Simulation summary

Task: estimate the r²SCAN result for RbSr₃Nb₈O₁₆ [P2₁/m, monoclinic].
Answer: shear modulus 62 GPa and Young's modulus E 162 GPa

Q: What does r²SCAN give for KGaH₃ [P2₁/c, monoclinic]?
A: The shear modulus is 7 GPa and the Young's modulus E is 18 GPa.

Q: What does r2SCAN+rVV10 give for MgB₄ [C2/m, monoclinic]?
A: The shear modulus is 133 GPa and the Young's modulus E is 315 GPa.

Task: estimate the r²SCAN result for Ta₄₈ReSi₁₅ [P1, triclinic].
Answer: shear modulus 91 GPa and Young's modulus E 241 GPa

Task: estimate the r²SCAN result for Cr₄Nb₉S₁₆ [C2, monoclinic].
Answer: shear modulus 58 GPa and Young's modulus E 145 GPa

Task: estimate the r2SCAN+rVV10 result for Mg25Sn2As14 [P1].
Answer: shear modulus 31 GPa and Young's modulus E 77 GPa

Task: estimate the PBEsol result for Ta₃Re₄Al [I4/mmm, tetragonal].
Answer: shear modulus 127 GPa and Young's modulus E 332 GPa

Task: estimate the r²SCAN result for BaNiP [Cmce, orthorhombic].
Answer: shear modulus 32 GPa and Young's modulus E 84 GPa

Task: estimate the r²SCAN result for NaPdSi [P4/nmm].
Answer: shear modulus 23 GPa and Young's modulus E 59 GPa

Q: What does r²SCAN give for Mg₃Ti₄Co₄Cu₃Sb₇ [R3, rhombohedral]?
A: The shear modulus is 67.4 GPa and the Young's modulus E is 168 GPa.

Q: What does r²SCAN give for BaSc₂RuGe [P4/nmm, tetragonal]?
A: The shear modulus is 32 GPa and the Young's modulus E is 81 GPa.

Q: What does r2SCAN+U give for Cr5O12 [Ia-3d]?
A: The shear modulus is 38 GPa and the Young's modulus E is 96 GPa.